DFT results

a-In–Ga–Zn–O with cation ratio In:Ga:Zn = 1:3:2, O atom (neighbours Ga at 1.91 Å (which has 5 O), Zn at 1.94 Å (4 O), Zn at 2.07 Å (4 O), Zn at 2.22 Å (4 O); 3.93 Å from the defect) at an O vacancy (charge 0; the missing O was bonded to 3 In and 1 Ga; nearest metals Ga at 1.7 Å, In at 2.2 Å, In at 2.5 Å, In at 2.6 Å and Zn at 3.1 Å); LAK on r²SCAN geometries (remark: such values missed their lab check; a learned potential made the glass); C_Q (e²qQ/h) of ¹⁷O 3.92 MHz; asymmetry parameter of the nuclear quadrupole interaction 0.35
one Zr atom on a free-standing 1H-TaS2 monolayer with a top-bottom S vacancy pair at the closest possible separation, where it lands; rev-vdW-DF2; electrons lost by Zr according to Bader charge analysis 1.20 e; local magnetic moment on the Zr atom from Hirshfeld partitioning 0.02 μB; total magnetisation 0.57 μB; shortest Zr–S distance d_min 2.43 angstrom; shortest Zr–Ta distance d_min 2.80 angstrom